Computed values

SrCaRuH₆ [F4̄3m] by WC → modulus of rigidity (Hill average) 36.77 GPa, E_Hill 90.32 GPa, frequency of the highest optical mode at Γ in the computed cell 1789 cm⁻¹, formation energy referenced to the Fm3̄m phases of Sr₂RuH₆ and Ca₂RuH₆ 11.21 meV/atom, Poisson's ratio νH in the Hill approximation 0.228, longitudinal sound velocity vl (polycrystalline) 5.159 km/s
Ga8N3As4Sb [P3m1] by PET-MAD-S 1.6 (machine-learned potential) → modulus of rigidity (Hill average) 37.02 GPa, E_Hill 96.56 GPa, single-crystal elastic constant C11 122.2 GPa, single-crystal elastic constant C12 63.07 GPa, single-crystal elastic constant C13 48.19 GPa, single-crystal elastic constant C33 181.4 GPa